r²SCAN run on amorphous In-Zn-O with In:Zn = 1:1, O atom (bonded to 2 In and 2 Zn; 3.41 Å from the defect) at an O vacancy with one H 2.2 Å away (charge -1; as H on metal; the missing O was bonded to 2 In and 1 Zn; the metals nearest to the vacant site are Zn at 1.7 Å, In at 1.7 Å, In at 1.9 Å, Zn at 3.1 Å and Zn at 3.5 Å) (remark: not checked against measurements; a learned potential made the glass; it may ionize in a larger cell; metals trap two of the electrons, and in HSE06 such forms are almost never as stable as charge +1; without the cell's charged background, about 0.2 eV higher per unit of positive charge; with the core hole its sign may differ) finished: initial-state O 1s core-level shift (CLS) from the mean O binding energy in the defect-free film = -0.33 eV, O 1s BE shift (initial state only, same atom, defective minus pristine) = -0.18 eV
RPBE//r²SCAN+rVV10 run on AlN(0001), with three F for every four top Al atoms, after adsorbing 4.0 HF per nm², 1.00 nm² cell (remark: a rebuilt layer, which a real surface needn't reach; the polar slab has an unscreened field) finished: ΔE_vac vs. the unmodified surface (referenced to the potential deep in the slab) = 0.50 eV
RPBE on r²SCAN geometries run on TiSi2 (Cmcm), Os migration by the vacancy mechanism, on Ti's site, paired with a vacancy of Ti, axes a < c < b (remark: the same calculation in r2SCAN missed its lab check; an upper bound) finished: activation energy of diffusion at a fixed vacancy concentration = 3.81 eV
HSE06 ΔSCF run on SiO2 on Si(001), added Sb atom (bonded to 3 O at 1.92 to 1.98 Å; 3.0 Å into the amorphous SiO2 from the interface) at a Si dangling bond (backed by three O) with Sb in place of the Si (charge 0; 3.0 Å into the amorphous SiO2 from the interface) in a stack (remark: atoms' shifts narrowly missed their lab check; one small model of the interface) finished: difference of the Sb 3d binding energy from that of gaseous SbH3 (the solid's counted from the valence band maximum of Si, and the gas's from the vacuum level) = -4.86 eV
HSE06 on r²SCAN+rVV10 geometries run on polar orthorhombic (Pca21) HfO2 with Ba on 6.25% of the cation sites and compensating vacancies on 3.12% of the O sites, (001) film at -2% biaxial strain, one quasi-random Hf30Ba2O62 cell, uniform polarization reversal with oxygen crossing the cation planes, through Pbcm finished: computed band-gap energy (at the transition state) = 5.10 eV
RPBE on r²SCAN geometries run on scandium trialuminide (Al3Sc) (Pm-3m), beryllium diffusion via vacancies, Al-site substitutional–vacancy pair, vacancy also on the Al site (remark: not checked against measurements) finished: impurity–vacancy binding energy (positive if attractive) = -0.05 eV
ωB97X-D3(BJ) run on reactant complex of the gas-phase ligand exchange Pt(CH3)2(cod) + AlH(CH3)2 → PtH(CH3)(cod) + Al(CH3)3, singlet; cod: 1,5-cyclooctadiene finished: relative entropy at 298 K and 1 bar (vs. separated reactants) = -191.7 J/(mol K), additional inter-reactant Pt–Al bond distance = 2.71 Å, Pt-Al MBO (additional reactant–reactant bond) = 0.29, Hirshfeld charge of the first reactant fragment = 0.32 e
r²SCAN run on In2O3 (amorphous), In atom (bonded to 6 O; 2.72 Å from the defect) at interstitial H (charge +1; as a hydroxyl; nearest metals In at 2.4 Å, In at 2.7 Å, In at 2.8 Å, In at 2.9 Å and In at 3.7 Å) (remark: not checked against measurements; a learned potential made the glass; without the cell's charged background, about 0.2 eV higher per unit of positive charge; with the core hole its sign may differ) finished: initial-state In 1s core-level shift (CLS) from the mean In binding energy in the defect-free film = 0.34 eV, In 1s BE shift (initial state only, same atom, defective minus pristine) = 0.37 eV
ωB97M-V//ωB97X-D3(BJ) run on gaseous Sn(OH)(iPr-amd), name: (N,N'-diisopropylacetamidinato)(hydroxo)tin (remark: the ion is at best metastable) finished: proportion of Sn 5p character in the extra electron's orbital in the optimised anion structure = 89 %, proportion of O 2p character in the extra electron's orbital in the optimised anion structure = 4 %, RMS radius of the excess-electron orbital in the relaxed anion = 2.3 Å
RPBE on rescaled rev-vdW-DF2 geometries run on Hf substituted for one Si atom in the top plane of the Si-terminated hexagonal MoSi2(10-11) surface (remark: the same calculation in rev-vdW-DF2 missed its lab check on pure metals) finished: E_f(Hf_Si) with respect to solid Hf and Si = -0.03 eV, segregation energy E_seg with respect to the same type of site at a depth of 4.5 Å (negative if this site is favoured) = -1.49 eV
r²SCAN+rVV10 run on Zr/Ru(0001) (single adatom, 1 ML H in fcc hollows) finished: shortest adatom–H bond length at the saddle point of the hop with the lowest activation energy = 2.12 Å, adatom z coordinate at the saddle point of the easiest hop, with the clean surface's topmost atom at z = 0 = 0.93 Å, Bader charge at the saddle point of the lowest-barrier hop = 1.50 e, absolute Hirshfeld spin moment of the adatom at the saddle point of the easiest hop = 0.00 μ_B
r²SCAN run on zinc-blende indium phosphide, beryllium–phosphorus defect pair (Be_In–P_In), charge -1, Cs symmetry, local vibrational mode: the 8th highest of 13 found about its light atoms, mostly of atoms other than the defect's Be and P, in a phonon gap (remark: its lab check passed, but had no case like this; further local modes may be missing; the cell may be too small) finished: harmonic vibrational frequency = 259 cm⁻¹
PBEsol run on individual Al atom on the (111) surface of Rh finished: shortest adatom–Rh bond length at the saddle point of the hop with the lowest activation energy = 2.34 Å, adatom z coordinate at the saddle point of the easiest hop, with the clean surface's topmost atom at z = 0 = 1.87 Å, Bader charge at the saddle point of the lowest-barrier hop = 1.15 e, absolute Hirshfeld spin moment of the adatom at the saddle point of the easiest hop = 0.00 μ_B
PBEsol run on Σ13 (431)[-111] symmetric tilt grain boundary in bcc Mo, 0 K tensile test along the boundary normal without Poisson contraction, 40-site bicrystal, smallest width 2.7 Å, boundary separation 13 Å, cutoff energy 450 eV, strain referenced to the pristine bicrystal length, tensile positive finished: normal component of stress at 14.25% extension = 31.1 GPa
LDA run on wurtzite ZnO doped with Sc (12.5% of cation sites), charge-compensated by cation vacancies (6.25% of cation sites), cell relaxed to zero stress, single Zn39Sc6O48 SQS, all units switched together via the layered hexagonal phase finished: ferroelectric polarization Ps along c, half of the total reversal 2P_s = 71.4 μC/cm²
PBEsol on r²SCAN geometries run on rhodium silicide (RhSi) (Pnma), aluminum diffusion via vacancies, replacing silicon, paired with a silicon vacancy, b the shortest and c the longest axis (remark: the same calculation in r2SCAN missed its lab check) finished: activation energy of diffusion at a fixed vacancy concentration = 0.87 eV
PBEsol run on α-cristobalite SiO2(101) surface with 4.9 single silanol groups per nm², band of the Si-O stretch of OH bonded to Si (mixed with the motion of the slab's own bonds; bend of OH bonded to Si; the higher in wavenumber of 2 such; 2 modes per cell) at the reacting site after the step O-H* + SiMe3(NEt2) → O-SiMe2(NEt2)* + CH4, 1.6 nm² surface cell (remark: not checked against measurements; the product may have lower forms) finished: infrared band strength per cell for out-of-plane polarisation = 68 km/mol
r²SCAN+rVV10 run on SiH3(NMe2) adsorbed on bare WC(0001), ending in W, not dissociated, surface concentration 1.14E14 cm-2 finished: q_ads (Bader, net) = -0.68 e, ΔWF on adsorption = -0.97 eV
r²SCAN+rVV10 run on otherwise clean GaAs(111)B-2×2, reaction C(CH3)3* → H* + CH2C(CH3)2(g) (β-hydride elimination; the group's β H atom goes to the As atom that bore the alkyl) at two atoms of one trimer (As-C(CH3)3 and bare As), 1.66 nm² supercell (remark: not checked against measurements; other bonds change too) finished: product desorption energy = 0.33 eV
PBEsol on r²SCAN geometries run on Mo_i in amorphous TiN, starting positions at the largest voids, after relaxation, mean over sites (remark: the same calculation in r2SCAN missed its lab check; a learned potential made the glass; the glass settled further at some sites; an estimate, as the glass settled further at some sites; single hops understate the barrier to diffusion) finished: saddle-point energy of the lowest-barrier hop relative to bulk Mo = 2.69 eV
RPBE on r²SCAN geometries run on Ni-Al compound Ni2Al3 (P-3m1), Sb solute, rich limits from the elemental reference phases or the onset of spontaneous vacancy formation, neglecting secondary compound phases (remark: the same calculation in r2SCAN missed its lab check; may not be converged with the cell's size; this route is in doubt) finished: equilibrium activation energy for diffusion by the Ni vacancy mechanism, relative to its most stable site (Ni-rich limit) = 6.44 eV, equilibrium Ea for Ni-vacancy-assisted diffusion from the ground-state site, Al-rich = 2.47 eV
HSE06 run on N vacancy with added H and F near the interface of Si3N4 on the polar faces of GaN, amorphous Si3N4 on GaN(0001) (Ga face), interface no. 1, 1.2 Å from the interface into the Si3N4 (remark: one site in one model; not checked against measurements) finished: passivation reaction energy (negative if exothermic) exchanging atoms with H2 molecules and F2 molecules at a Fermi level at mid-gap of GaN = -4.83 eV, passivation reaction energy (negative if exothermic) from HF (Fermi level at mid-gap of GaN) = -1.93 eV
HSE06 on r²SCAN geometries run on amorphous In-Zn oxide (In:Zn = 5:1), O atom (bonded to 2 In and 2 Zn; 3.73 Å from the defect) at an O vacancy holding one H (charge -1; as H on metal; the missing O was bonded to 4 In; nearest metals In at 2.0 Å, In at 2.2 Å, In at 2.3 Å, In at 2.4 Å and Zn at 3.3 Å) (remark: such values missed their lab check; a learned potential made the glass; it may ionize in a larger cell; metals trap two of the electrons, and in HSE06 such forms are almost never as stable as charge +1) finished: ¹⁷O C_Q = -1.56 MHz
rev-vdW-DF2//r²SCAN+rVV10 run on RuAl(110) with 4.0 F per nm² on its terrace, etch step *RuF2 + *F → RuF3(g) (the Ru is an adatom, and takes F from the terrace), 1.00 nm² supercell (remark: not checked against measurements; a higher saddle may lie on the way; its electronic state is in doubt; r2SCAN+rVV10's magnetism here may be an artefact) finished: forward activation energy = 1.02 eV, reverse barrier from the adsorbed products = 0.15 eV